tetragonal GaSc2Sn3 [I4_1/amd] by GGA-PBEsol => density of states within about 0.4 eV of the Fermi energy 0.484 states/eV per atom
Y3GeTe2 [P-3m1], neutral Te-on-Ge antisite, 24-atom cell by WC => density of states within about 0.4 eV of the Fermi energy 0.422 states/eV per atom
orthorhombic AsSi2Zr5 [Fmmm] by HISS => density of states within about 0.4 eV of the Fermi energy 0.634 states/eV per atom
rhombohedral Ni3Sn4 [R-3m], neutral Ni(Sn) (6-fold site), 28-atom cell by r²SCAN => density of states within about 0.4 eV of the Fermi energy 0.489 states/eV per atom